Relaxed structures from a DFT study of Cd on Zn's site at the perfect screw dislocation in ZnTe (F-43m)

They can include metastable forms and reference structures, such as a clean host or a free molecule. Learned potentials proposed many of the starting structures, and made any amorphous part.

Carriers that the clean core traps (288 Te and 288 Zn atoms, charge +1), relaxed in r2SCAN:
576
Lattice="22.9788 -21.1906 2.1604 22.2197 21.1906 -2.162 0 0 17.2967" pbc="T T T"
Zn 32.449 11.049 -1.029
Te 14.89 10.084 -0.868
Te 29.93 10.22 -0.796
Zn 14.905 7.434 -0.747
Zn 17.389 10.965 -0.693
Te 17.386 13.611 -0.694
Zn 27.393 14.599 -0.67
Te 19.93 6.579 -0.557
Te 27.436 6.679 -0.577
Te 22.41 10.142 -0.6
Zn 24.902 11.052 -0.628
Te 24.897 13.701 -0.583
Zn 19.874 14.516 -0.577
Zn 22.417 7.495 -0.521
Zn 19.957 3.931 -0.363
Zn 27.443 4.042 -0.392
Te 19.853 17.163 -0.436
Zn 22.331 18.081 -0.393
Te 24.978 3.107 -0.297
Te 22.24 20.725 -0.11
Te 22.622 -0.464 0.067
Zn 17.653 0.376 0.066
Zn 25.078 0.473 0.056
Te 15.21 -0.554 0.155
Te 30.023 -0.415 0.157
Te 6.106 3.155 0.338
Zn 22.712 -3.108 0.35
Te 27.75 -3.937 0.463
Zn 38.773 3.87 0.473
Zn 15.23 -3.172 0.564
Zn 30.263 -3.084 0.58
Zn 8.555 4.101 0.643
Te 36.289 2.943 0.703
Te 8.594 6.723 0.769
Te 32.822 -7.492 0.875
Zn 12.746 -6.672 0.962
Te 12.742 -4.039 0.968
Zn 33.728 7.495 0.987
Te 11.114 10.143 1.032
Zn 11.125 7.494 1.135
Te 33.716 10.144 1.09
Te 10.224 -7.492 1.245
Zn 35.343 -6.671 1.158
Te 35.341 -4.039 1.15
Zn 13.629 10.979 1.262
Te 13.688 2.945 1.418
Te 31.197 6.722 1.354
Zn 28.666 11.094 1.391
Zn 7.662 -3.084 1.541
Zn 31.159 4.101 1.481
Te 16.162 6.532 1.454
Te 18.651 10.091 1.486
Te 26.17 10.193 1.526
Te 28.668 13.74 1.463
Zn 16.124 14.485 1.457
Zn 37.83 -3.174 1.556
Zn 16.172 3.87 1.646
Zn 18.655 7.44 1.581
Zn 26.17 7.548 1.586
Zn 21.143 11.001 1.558
Te 21.138 13.65 1.583
Zn 23.627 14.56 1.594
Te 5.149 -3.939 1.657
Te 23.686 6.631 1.653
Te 23.601 17.209 1.745
Te 21.239 3.059 1.836
Te 28.71 3.154 1.784
Zn 23.711 3.988 1.842
Te 37.81 -0.557 1.964
Te 7.421 -0.414 1.964
Zn 40.253 0.375 2.052
Zn 2.476 0.473 2.064
Zn 13.816 0.316 2.215
Zn 21.367 0.424 2.199
Te 18.912 -0.509 2.252
Te 26.332 -0.425 2.256
Zn 28.769 0.54 2.263
Te 21.617 -18.132 2.445
Zn 24.088 -17.202 2.44
Zn 9.681 0.694 2.446
Te 23.982 -3.979 2.536
Zn 18.969 -3.152 2.545
Zn 4.839 4.042 2.514
Te 24.063 -14.558 2.63
Zn 26.467 -3.071 2.584
Te 40.081 3.001 2.572
Zn 19.035 -13.749 2.702
Zn 26.547 -13.642 2.696
Zn 21.522 -10.188 2.725
Te 21.518 -7.538 2.699
Zn 24.007 -6.629 2.688
Te 16.494 -4.063 2.717
Te 16.543 -14.658 2.829
Te 19.032 -11.098 2.798
Te 26.548 -10.996 2.757
Te 29.047 -7.449 2.819
Zn 16.504 -6.704 2.828
Te 31.571 -3.921 2.815
Te 9.866 3.254 2.836
Zn 29.043 -10.096 2.892
Zn 14.012 -10.211 3.022
Zn 31.56 -6.579 2.99
Te 34.242 -0.5 3.004
Zn 35.042 3.927 2.977
Te 14.006 -7.568 3.089
Te 34.995 6.578 3.093
Zn 11.499 -3.094 3.162
Zn 34.1 -3.091 3.282
Zn 32.449 11.049 3.296
Te 36.603 -7.569 3.355
Te 11.642 -0.502 3.434
Te 12.392 6.579 3.353
Zn 8.962 -6.58 3.454
Zn 12.437 3.926 3.467
Zn 29.922 7.584 3.541
Te 14.89 10.084 3.456
Te 29.93 10.221 3.528
Te 8.971 -3.922 3.629
Te 32.47 3.253 3.613
Zn 14.905 7.434 3.577
Zn 17.39 10.965 3.631
Te 17.386 13.61 3.63
Te 39.092 -4.066 3.727
Te 27.436 6.679 3.747
Te 22.41 10.142 3.724
Zn 24.902 11.052 3.697
Te 24.897 13.701 3.741
Zn 19.874 14.516 3.748
Zn 27.393 14.599 3.654
Te 19.93 6.579 3.767
Zn 22.417 7.495 3.803
Zn 41.567 -3.154 3.898
Zn 3.867 -3.072 3.86
Te 17.482 3.003 3.872
Zn 27.443 4.042 3.933
Te 19.853 17.163 3.888
Zn 22.331 18.081 3.931
Zn 32.284 0.694 4.001
Te 24.978 3.107 4.028
Zn 19.957 3.932 3.962
Te 41.511 -0.511 4.19
Te 3.73 -0.426 4.188
Zn 36.418 0.313 4.228
Zn 43.965 0.424 4.242
Zn 6.166 0.54 4.183
Te 22.24 20.725 4.214
Te 22.622 -0.464 4.392
Zn 17.653 0.376 4.39
Zn 25.078 0.473 4.38
Te 15.21 -0.554 4.479
Te 30.023 -0.415 4.481
Te 25.354 -18.083 4.578
Zn 20.336 -17.258 4.644
Te 20.234 -4.025 4.718
Zn 22.712 -3.108 4.674
Te 6.106 3.155 4.662
Te 20.309 -14.611 4.839
Zn 22.795 -13.695 4.804
Te 27.75 -3.937 4.787
Zn 38.773 3.87 4.798
Te 27.812 -14.51 4.86
Te 22.789 -11.047 4.882
Zn 25.28 -10.137 4.91
Te 25.277 -7.488 4.865
Zn 20.255 -6.673 4.86
Zn 15.23 -3.172 4.888
Zn 30.263 -3.084 4.904
Zn 15.288 -13.756 5.031
Zn 17.771 -10.224 4.977
Te 17.767 -7.577 4.978
Zn 27.772 -6.59 4.953
Te 36.29 2.943 5.027
Zn 8.555 4.101 4.968
Zn 30.298 -13.607 5.067
Te 30.307 -10.969 5.079
Te 8.594 6.723 5.093
Te 15.272 -11.106 5.152
Te 32.822 -7.492 5.199
Zn 32.825 -10.142 5.311
Zn 12.746 -6.672 5.286
Te 12.742 -4.039 5.293
Zn 33.728 7.494 5.311
Te 11.114 10.143 5.356
Te 33.716 10.143 5.414
Zn 35.343 -6.671 5.483
Te 35.341 -4.039 5.474
Zn 11.125 7.494 5.459
Te 10.224 -7.492 5.569
Zn 13.629 10.979 5.586
Te 13.688 2.945 5.742
Te 31.197 6.722 5.678
Zn 28.666 11.094 5.715
Zn 31.159 4.101 5.805
Te 16.162 6.532 5.778
Te 18.651 10.091 5.81
Te 28.668 13.74 5.787
Zn 16.124 14.485 5.781
Zn 37.83 -3.174 5.881
Zn 7.662 -3.084 5.865
Zn 18.655 7.44 5.905
Zn 26.17 7.548 5.911
Te 26.17 10.193 5.85
Zn 21.143 11.001 5.882
Te 21.138 13.65 5.907
Zn 23.627 14.56 5.918
Te 5.149 -3.939 5.981
Zn 16.172 3.87 5.971
Te 23.686 6.631 5.977
Te 28.71 3.154 6.108
Te 23.601 17.209 6.069
Te 21.239 3.059 6.16
Zn 23.711 3.988 6.166
Te 37.81 -0.557 6.288
Te 7.421 -0.414 6.289
Zn 40.253 0.375 6.376
Zn 2.476 0.473 6.388
Zn 13.816 0.316 6.539
Zn 21.367 0.424 6.523
Te 18.912 -0.509 6.576
Te 26.332 -0.425 6.58
Zn 28.769 0.54 6.587
Te 21.617 -18.132 6.77
Zn 24.088 -17.202 6.764
Zn 9.681 0.694 6.77
Zn 4.839 4.042 6.838
Te 23.982 -3.979 6.86
Zn 18.969 -3.152 6.869
Zn 26.467 -3.071 6.909
Te 40.081 3.001 6.897
Te 24.063 -14.558 6.954
Zn 19.035 -13.749 7.026
Zn 26.547 -13.642 7.021
Zn 21.522 -10.188 7.049
Te 21.518 -7.538 7.024
Zn 24.007 -6.629 7.012
Te 16.494 -4.063 7.041
Te 19.032 -11.098 7.122
Te 26.548 -10.996 7.081
Te 29.047 -7.449 7.143
Te 31.571 -3.922 7.139
Te 16.543 -14.658 7.154
Zn 29.043 -10.096 7.216
Zn 16.504 -6.704 7.152
Te 9.867 3.254 7.16
Zn 14.012 -10.211 7.346
Zn 31.56 -6.58 7.315
Te 34.243 -0.5 7.329
Zn 35.042 3.926 7.302
Te 14.006 -7.568 7.413
Te 34.995 6.578 7.417
Zn 11.499 -3.094 7.486
Zn 34.1 -3.091 7.606
Zn 32.449 11.049 7.62
Te 36.603 -7.569 7.679
Te 12.392 6.579 7.677
Zn 8.962 -6.58 7.779
Te 11.642 -0.502 7.758
Zn 12.437 3.926 7.791
Te 14.89 10.084 7.78
Te 32.47 3.253 7.937
Zn 14.905 7.434 7.901
Zn 29.922 7.583 7.865
Te 29.93 10.221 7.853
Te 8.971 -3.922 7.953
Te 22.41 10.142 8.049
Zn 17.389 10.965 7.955
Zn 24.902 11.052 8.021
Te 17.386 13.611 7.954
Zn 27.393 14.599 7.978
Te 39.093 -4.066 8.051
Te 19.93 6.579 8.091
Te 27.436 6.679 8.071
Zn 22.417 7.495 8.127
Te 24.897 13.701 8.065
Zn 19.874 14.516 8.072
Zn 41.568 -3.153 8.222
Zn 3.867 -3.072 8.184
Te 17.482 3.003 8.196
Te 19.853 17.163 8.212
Zn 32.284 0.694 8.324
Zn 19.957 3.932 8.286
Zn 27.443 4.042 8.257
Zn 22.331 18.081 8.256
Te 24.978 3.107 8.352
Te 41.51 -0.511 8.514
Te 3.73 -0.426 8.512
Zn 6.166 0.54 8.508
Te 22.24 20.725 8.538
Zn 36.42 0.312 8.551
Zn 43.964 0.423 8.566
Te 22.622 -0.464 8.716
Zn 17.653 0.376 8.714
Zn 25.078 0.473 8.704
Te 15.21 -0.554 8.803
Te 30.023 -0.415 8.805
Te 25.354 -18.083 8.902
Zn 20.335 -17.258 8.968
Te 20.234 -4.025 9.042
Zn 22.712 -3.108 8.999
Te 6.106 3.155 8.986
Zn 22.795 -13.695 9.128
Te 27.75 -3.937 9.111
Zn 38.773 3.87 9.122
Te 20.309 -14.611 9.163
Te 27.812 -14.51 9.184
Te 22.789 -11.047 9.206
Zn 25.28 -10.137 9.234
Te 25.277 -7.488 9.189
Zn 20.255 -6.673 9.184
Zn 15.23 -3.172 9.212
Zn 30.263 -3.084 9.228
Zn 17.771 -10.224 9.301
Te 17.767 -7.577 9.302
Zn 27.772 -6.59 9.277
Zn 8.555 4.101 9.292
Zn 15.288 -13.756 9.355
Zn 30.298 -13.607 9.391
Te 30.307 -10.969 9.403
Te 36.29 2.942 9.351
Te 8.594 6.723 9.417
Te 15.272 -11.106 9.476
Te 32.822 -7.492 9.523
Zn 32.825 -10.142 9.636
Zn 12.746 -6.672 9.611
Te 12.742 -4.039 9.617
Zn 33.728 7.494 9.635
Te 11.114 10.143 9.68
Te 33.716 10.143 9.738
Zn 35.343 -6.671 9.807
Te 35.341 -4.04 9.798
Zn 11.125 7.494 9.783
Te 10.224 -7.492 9.894
Zn 13.629 10.979 9.91
Te 31.197 6.722 10.002
Zn 28.666 11.094 10.04
Te 13.688 2.945 10.066
Zn 31.159 4.101 10.129
Te 16.162 6.532 10.102
Te 18.651 10.091 10.134
Te 28.668 13.74 10.111
Zn 16.124 14.485 10.105
Zn 37.831 -3.173 10.204
Zn 7.662 -3.084 10.189
Zn 18.655 7.44 10.229
Zn 26.17 7.548 10.235
Te 26.17 10.193 10.174
Zn 21.143 11.001 10.206
Te 21.138 13.65 10.232
Zn 23.627 14.56 10.242
Te 5.149 -3.939 10.305
Zn 16.172 3.87 10.295
Te 23.686 6.631 10.301
Te 28.71 3.154 10.432
Te 23.6 17.209 10.393
Te 21.239 3.059 10.484
Zn 23.711 3.988 10.49
Te 37.808 -0.557 10.614
Te 7.421 -0.414 10.613
Zn 40.25 0.374 10.7
Zn 2.476 0.473 10.712
Zn 21.367 0.424 10.848
Te 18.912 -0.509 10.9
Te 26.332 -0.425 10.904
Zn 13.816 0.316 10.863
Zn 28.769 0.54 10.911
Te 21.617 -18.132 11.094
Zn 24.088 -17.202 11.089
Zn 9.681 0.694 11.095
Te 23.982 -3.979 11.185
Zn 18.969 -3.152 11.193
Zn 26.467 -3.071 11.233
Te 40.081 3.001 11.22
Zn 4.839 4.042 11.162
Te 24.063 -14.558 11.278
Zn 26.547 -13.642 11.345
Te 21.518 -7.538 11.348
Zn 24.007 -6.629 11.337
Zn 19.035 -13.749 11.35
Te 19.032 -11.098 11.446
Te 26.548 -10.996 11.405
Zn 21.522 -10.188 11.373
Te 16.494 -4.063 11.365
Te 16.543 -14.658 11.478
Zn 29.043 -10.096 11.54
Te 29.047 -7.449 11.468
Zn 16.504 -6.704 11.476
Te 31.572 -3.921 11.463
Te 9.867 3.254 11.484
Zn 31.56 -6.579 11.638
Zn 35.042 3.927 11.625
Zn 14.012 -10.211 11.67
Te 14.006 -7.568 11.738
Te 34.242 -0.501 11.652
Te 34.994 6.579 11.741
Zn 11.499 -3.094 11.81
Zn 34.101 -3.092 11.93
Zn 32.449 11.049 11.944
Te 36.603 -7.569 12.003
Te 12.392 6.579 12.001
Zn 8.962 -6.58 12.103
Te 11.642 -0.502 12.082
Zn 12.437 3.926 12.115
Te 14.89 10.084 12.105
Zn 14.905 7.434 12.225
Zn 29.922 7.583 12.19
Te 29.93 10.22 12.177
Te 8.971 -3.922 12.278
Te 32.47 3.253 12.261
Zn 17.39 10.965 12.279
Zn 24.902 11.052 12.345
Te 17.386 13.611 12.278
Zn 27.393 14.599 12.302
Te 39.093 -4.066 12.375
Te 19.93 6.579 12.416
Te 27.436 6.679 12.395
Te 22.41 10.142 12.373
Te 24.897 13.701 12.389
Zn 19.874 14.516 12.396
Zn 41.568 -3.154 12.547
Zn 3.867 -3.072 12.508
Te 17.482 3.003 12.52
Zn 22.417 7.495 12.451
Te 19.853 17.163 12.536
Zn 32.283 0.694 12.646
Zn 19.957 3.932 12.61
Zn 27.443 4.042 12.581
Zn 22.331 18.081 12.58
Te 24.978 3.107 12.676
Te 41.511 -0.511 12.838
Te 3.73 -0.426 12.836
Zn 6.166 0.54 12.832
Zn 36.413 0.316 12.881
Zn 43.965 0.424 12.891
Te 22.24 20.725 12.862
Te 22.622 -0.464 13.04
Zn 17.653 0.376 13.038
Zn 25.078 0.473 13.028
Te 15.21 -0.554 13.128
Te 30.023 -0.415 13.129
Te 25.354 -18.083 13.227
Zn 20.336 -17.258 13.293
Zn 22.712 -3.108 13.323
Te 6.106 3.155 13.311
Te 20.234 -4.025 13.367
Te 27.75 -3.938 13.435
Zn 38.774 3.87 13.445
Te 20.309 -14.611 13.488
Te 27.812 -14.51 13.508
Zn 22.795 -13.695 13.452
Te 22.789 -11.047 13.531
Te 25.277 -7.488 13.513
Zn 20.255 -6.673 13.508
Zn 15.23 -3.172 13.536
Zn 17.771 -10.224 13.625
Zn 25.28 -10.137 13.559
Te 17.767 -7.577 13.626
Zn 27.772 -6.59 13.601
Zn 30.263 -3.084 13.553
Zn 8.555 4.101 13.616
Zn 15.288 -13.756 13.679
Zn 30.298 -13.607 13.715
Te 30.307 -10.969 13.727
Te 36.29 2.945 13.676
Te 8.594 6.723 13.742
Te 15.272 -11.106 13.8
Te 32.822 -7.492 13.847
Zn 12.746 -6.672 13.935
Te 12.742 -4.039 13.941
Zn 32.825 -10.142 13.96
Zn 33.728 7.494 13.959
Te 11.114 10.143 14.004
Zn 35.344 -6.671 14.131
Te 35.341 -4.04 14.123
Zn 11.125 7.494 14.108
Te 33.716 10.143 14.062
Te 10.224 -7.492 14.218
Zn 13.629 10.979 14.235
Te 31.197 6.722 14.327
Te 13.688 2.945 14.39
Te 16.162 6.532 14.426
Zn 28.666 11.094 14.364
Te 28.668 13.74 14.435
Zn 16.124 14.485 14.429
Zn 37.831 -3.173 14.529
Zn 7.662 -3.084 14.513
Zn 31.159 4.1 14.453
Te 18.651 10.091 14.458
Te 26.17 10.193 14.498
Zn 21.143 11.001 14.531
Te 5.149 -3.939 14.629
Zn 16.172 3.87 14.619
Te 23.686 6.631 14.625
Zn 18.655 7.44 14.553
Zn 26.17 7.548 14.559
Te 21.138 13.65 14.556
Zn 23.627 14.56 14.567
Te 23.601 17.209 14.718
Te 21.239 3.059 14.808
Te 28.71 3.154 14.757
Zn 23.711 3.988 14.814
Te 37.81 -0.556 14.937
Te 7.421 -0.414 14.937
Zn 40.253 0.376 15.024
Zn 2.476 0.473 15.037
Te 18.912 -0.509 15.224
Te 26.332 -0.425 15.228
Zn 13.816 0.316 15.187
Zn 21.367 0.424 15.172
Zn 28.769 0.54 15.235
Te 21.617 -18.132 15.418
Zn 24.088 -17.202 15.413
Zn 9.681 0.694 15.419
Te 23.982 -3.979 15.509
Zn 18.969 -3.152 15.517
Te 40.081 3.001 15.545
Zn 4.839 4.042 15.487
Te 24.063 -14.558 15.602
Zn 26.467 -3.071 15.557
Zn 19.036 -13.749 15.674
Zn 26.547 -13.642 15.669
Te 26.548 -10.996 15.729
Zn 21.522 -10.188 15.697
Te 21.518 -7.538 15.672
Zn 24.007 -6.629 15.661
Te 16.494 -4.063 15.689
Te 16.543 -14.658 15.802
Te 19.032 -11.098 15.77
Te 29.047 -7.449 15.792
Zn 16.504 -6.704 15.8
Te 31.572 -3.921 15.787
Te 9.866 3.254 15.809
Zn 29.043 -10.096 15.864
Zn 14.012 -10.211 15.995
Zn 31.56 -6.579 15.963
Te 34.243 -0.5 15.976
Zn 35.041 3.927 15.95
Te 14.006 -7.568 16.062
Zn 11.499 -3.094 16.134
Te 34.994 6.579 16.066
Te 36.603 -7.569 16.327
Zn 34.1 -3.09 16.254
Te 12.392 6.579 16.326
Zn 8.962 -6.58 16.427
Te 11.642 -0.502 16.406
Zn 12.437 3.926 16.439
Zn 29.923 7.583 16.514
Te 8.971 -3.922 16.602
Te 32.47 3.253 16.585
Te 39.092 -4.066 16.7
Zn 3.867 -3.072 16.832
Te 17.482 3.003 16.844
Zn 41.567 -3.153 16.871
Zn 32.284 0.693 16.973
Te 41.51 -0.511 17.162
Te 3.73 -0.426 17.161
Zn 36.418 0.313 17.201
Zn 43.965 0.424 17.215
Zn 6.166 0.54 17.156
Te 25.354 -18.083 17.551
Zn 20.336 -17.258 17.616
Te 20.234 -4.025 17.691
Te 20.309 -14.611 17.812
Te 27.812 -14.51 17.832
Zn 22.795 -13.695 17.776
Te 25.277 -7.488 17.837
Zn 20.255 -6.673 17.832
Te 22.789 -11.047 17.855
Zn 17.771 -10.224 17.949
Zn 25.28 -10.137 17.883
Zn 27.772 -6.59 17.926
Zn 15.288 -13.756 18.003
Zn 30.298 -13.607 18.039
Te 17.767 -7.577 17.95
Te 15.272 -11.106 18.124
Te 30.307 -10.969 18.051
Zn 32.825 -10.142 18.284
